{"formula": "Ni3Al", "sg": "Pm-3m", "case": "randomly placed Al atoms on Ni sites, 5.8 per 100 lattice sites, or 8% of the Ni sites, begun with parallel moments", "xc": "PBEsol", "typical Al–Al nearest-neighbor distance [angstrom]": 2.65, "typical d_NN(Al→Ni) [angstrom]": 2.41, "typical Ni–Ni nearest-neighbor distance [angstrom]": 2.47}
{"formula": "cobalt monoaluminide (CoAl)", "sg": "No. 221", "case": "chemical (antisite) disorder, long-range order parameter S = 0.75 (S = 1 fully ordered, S = 0 fully random), ferromagnetic starting moments", "xc": "PBEsol", "remark": "from only two cells", "typical Al–Al nearest-neighbor distance [angstrom]": 2.58, "typical d_NN(Al→Co) [angstrom]": 2.40, "typical Co–Co nearest-neighbor distance [angstrom]": 2.50}